DFT results

Crystal	Space group	Functional	Remark	Enthalpy of formation [eV per atom]
NiHf3N	Cmcm, orthorhombic	WC	doubtful: it includes the strain energy of another functional's geometry	-1.17
InSc3O6	Cm	SevenNet-0 (machine-learned potential)	-	-3.03